Calculated properties

At the LC-ωPBE-D3(BJ)/SMD//B3LYP-D4 level, the aqueous cleavage of the Hf-N bond of Hf(NH2)3-NHHf(NH2)3 (a cluster model of a nitrogen-rich nitride of Hf) by HF with H3O⁺ (3 further explicit waters, etchant at 1 mol/L, its parts already together, a path on which the metal first binds the new group) (remark: this method missed its lab check; the change with temperature is unreliable; the metal has fewer neighbors than in many solids, so may react far more easily than its film; the metal may hold too few waters; ωB97M-V's barriers on metals are below measured ones; forms with a further bridge, which can be much lower, were left out) shows a per-bond log10 TST rate (rate in s⁻¹) for 1 M preassociated etchant at T = 80 °C of 6.0.
At the r2SCAN meta-GGA level, a Ga atom (neighbours O at 1.80, 1.89 and 1.99 Å; H at 1.59 Å; nearest metal Zn at 3.20 Å; 1.59 Å from the defect) at an O vacancy holding one H (charge -1; as H on metal; the missing O was bonded to 2 In, 1 Ga and 1 Zn; nearest metals Ga at 1.7 Å, Zn at 2.6 Å, In at 2.6 Å, In at 3.0 Å and Zn at 3.4 Å) in low-density amorphous structure of InGaZnO4 at 4.75 grams per cubic centimetre (remark: not checked against measurements; a learned potential made the glass; it may ionize in a larger cell; metals trap two of the electrons, and in HSE06 such forms are almost never as stable as charge +1; includes a lasting rearrangement of the glass; without the cell's charged background, about 0.2 eV higher per unit of positive charge; with the core hole its sign may differ) shows a Ga 1s binding energy shift in the initial-state approximation, relative to the Ga mean in the pristine film of -0.05 eV and a Ga 1s BE shift (initial state only, same atom, defective minus pristine) of -0.40 eV.
At the LAK on r²SCAN geometries level, As-site-doped InAs (F-43m) with 6.6×10²⁰ S atoms per cm³ (3.7% of that sublattice) (periodic array of neutral dopants, at the undoped r2SCAN+rVV10 lattice, no spin-orbit coupling) (remark: not checked against measurements; the sampled k-points may miss some valleys) shows an EF − EC (undoped host with the same number of electrons in jellium) of 1.213 eV.
At the ωB97M-V//ωB97X-D3(BJ) level, gaseous Ru(Me-amd)2(CO)2 (name: dicarbonylbis(N,N'-dimethylacetamidinato)ruthenium) (remark: not checked against measurements) shows a vertical ionization potential of 7.05 eV, an IP_ad of 6.75 eV, an adiabatic electron affinity of 0.22 eV and an anion vertical detachment energy of 1.99 eV.
At the transition-state theory on r²SCAN+rVV10 level, tetrakis(dimethylamido)hafnium adsorbed on a full inhibitor layer of butylphosphonic acid (bound by BuPO3H2 → PC4H10O3* + ½ H2; 5.4 per nm²), less one molecule per cell, on bare W(110) (1.48 nm² cell) (remark: not checked against measurements; the reference layer relaxed to a lower form; with estimated vibrations) shows a base-10 logarithm of the rate constant for desorption of the intact molecule in s⁻¹ at 150 °C of 11.8.
At the HSE06 on r²SCAN geometries level, an O atom (bonded to 4 In; 3.63 Å from the defect) at interstitial H (charge +1; as a hydroxyl; nearest metals Zn at 2.4 Å, Zn at 2.5 Å, Zn at 2.6 Å, In at 2.7 Å and Zn at 2.8 Å) in amorphous In-Zn-O with In:Zn = 1:3 (remark: such values missed their lab check; a learned potential made the glass; includes a lasting rearrangement of the glass) shows a ¹⁷O quadrupole coupling constant (C_Q) of 3.68 MHz.
According to transition-state theory on ωB97M-V//r²SCAN+rVV10, the reaction Mo(MeCp)(CO)2(NO) → Mo(MeCp)(CO)(NO)* + CO (Mo(MeCp)(CO)2(NO) = dicarbonyl(methylcyclopentadienyl)(nitrosyl)molybdenum) at a full inhibitor layer of acetic acid (bound by AcOH + NH2* → C2H3O2* + NH3; 4.3 per nm²), less one molecule per cell, on NH2/NH-terminated amorphous Si3N4 (4.3 NH2/nm², 4.3 NH/nm²) (1.16 nm² cell, gas at 10 Pa) (remark: not checked against measurements; its edge-sharing tetrahedra may be unusually reactive; one patch of a glass that a learned potential made; the slab has a lower form; with estimated vibrations) has a log10 of the net turnover frequency in s⁻¹ at 150 °C, neglecting competing reactions of -11.6, a log10 of the net turnover frequency in s⁻¹ at 250 °C, neglecting competing reactions of -9.8 and a log10 of the net turnover frequency in s⁻¹ at 350 °C, neglecting competing reactions of -8.5.
According to r2SCAN meta-GGA, carbon trapped by the gold vacancy in purple plague (space group No. 225) (remark: not checked against measurements) has a common logarithm of the vacancy content per matrix atom that puts half of the C in C–vacancy complexes at 100 °C of -38.0, a common logarithm of the vacancy content per matrix atom that puts half of the C in C–vacancy complexes at 400 °C of -21.8 and a common logarithm of the vacancy content per matrix atom that puts half of the C in C–vacancy complexes at 800 °C of -14.4.
At the rev-vdW-DF2 level, a bilayer of α-In2Se3 (fourfold side up) on α-In2Se3 (fourfold side down) in AbBcA BcAaB stacking (sites lettered from the bottom, anions in capitals) (remark: not checked against measurements) shows a VBM relative to the vacuum level above of -5.223 eV and a vacuum-aligned CBM (top-side vacuum reference) of -4.775 eV.
At the r2SCAN meta-GGA level, Ti_{i} migration in o-hafnium oxide (space group No. 29) (path: the lowest for long-range travel along one line, charge +4) (remark: not checked against measurements) shows an Em(ΔV/V0 = -1.5%, hydrostatic strain) of 2.562 eV, an Em(ΔV/V0 = +1.5%, hydrostatic strain) of 2.711 eV, a hopping barrier for (001) biaxial strain of +2% of 2.878 eV, a migration energy at -1% strain under uniaxial stress along [100] of 2.576 eV and a migration energy at +1% strain under uniaxial stress along [100] of 2.717 eV.
At the ωB97X-D3(BJ) level, gaseous Zn(OiPr) (name: isopropoxozinc) shows a charge on the Zn atom from Hirshfeld population analysis (HPA) of 0.35 e, a Hirshfeld partial charge of the isopropoxo ligand of -0.35 e, a Hirshfeld Nα − Nβ for the Zn atom of 0.85 and a Hirshfeld spin on the isopropoxo ligand of 0.15.
At the r²SCAN+rVV10 level, the reaction MoCl5 → MoCl4* + Cl* at a full inhibitor layer of 3-hexyne (bound by hexyne → C6H9* + ½ H2; 3.4 per nm²) on bare Co(0001) (1.47 nm² cell) (remark: not checked against measurements; from a constrained structure, not a true saddle; the adsorbed precursor is ionized, so this holds only at about one per cell) shows an Ea from the adsorbed state of 0.32 eV.
According to DFT (PBEsol), an ordered alloy with Sb on 1 of 8 N sites in AlN (space group P63mc) (wurtzite structure, neutral Al8N7Sb cell of symmetry P3m1, in tension along [0001], other stresses relaxed) has a true tensile stress at 10.3% strain of 21.7 GPa.
At the PBEsol on rescaled r²SCAN geometries level, a freestanding 1.42 nm thick membrane with (100) surface orientation, made of molybdenum (space group No. 229) (9 atomic layers) shows a Fermi-level DOS per atom of 0.882 states/(eV atom).
According to ωB97M-V//ωB97X-D3(BJ), the Fe⁺ + NO + 2e⁻ product channel in the electron ionization of gas-phase Fe(NO) (remark: not checked against measurements; a ground state's spin is unsure; spin-contaminated) has a 0 K thermochemical threshold energy of 8.86 eV.
According to r2SCAN meta-GGA, near-interfacial V_O in an amorphous Al2O3/InGaZnO4 bilayer, both layers amorphous (2.4 Å into the amorphous InGaZnO4 from interface 1) (remark: one site in one model; a metastable level in HSE06; the glass itself may hold the carrier; the same calculation in HSE06 missed its lab check) has a (+1/0) charge transition level above the a-InGaZnO4 VBM of 1.46 eV.